Simulation summary

MnFe2Ni3 [P4/mmm], Cu substituting for Ni (site 3 of 4), 16.7% Cu by r²SCAN => mean density of states in a window of roughly ±0.4 eV centred on E$_{F}$ 0.612 states/eV per atom, spin polarization near the Fermi level -32.02 %, total magnetization of the cell 21.14 Bohr magnetons, maximum atom-resolved spin moment 3.425 Bohr magnetons
InPd$_{14}$Mg [P4/mmm], neutral Pd vacancy (site 4 of 5), calculated in a cell of 32 atoms by v2-sregTM => mean density of states in a window of roughly ±0.4 eV centred on E$_{F}$ 1.147 states/eV per atom
ordered SrGa$_{0.5}$Al$_{3.5}$ [P$\bar{4}$m2], neutral Al vacancy (site 4 of 5), calculated in a cell of 40 atoms by GGA-PBEsol => mean density of states in a window of roughly ±0.4 eV centred on E$_{F}$ 0.298 states/eV per atom
CaCu9Cd2 [P4/mbm] by HSE => mean density of states in a window of roughly ±0.4 eV centred on E$_{F}$ 0.276 states/eV per atom